When ordered SrHf0.75Zr0.25O3 [#83] is calculated with r2SCAN (remark: doubtful: it includes the strain energy of another functional's geometry), the ΔE_mix vs. I4/mcm SrHfO3 and I4/mcm SrZrO3 is 0.345 meV/atom. We ran PBE on ordered SrHf0.5Zr0.5O3 [#87] and found that its ΔE_mix vs. I4/mcm SrHfO3 and I4/mcm SrZrO3 is 0.071 meV/atom.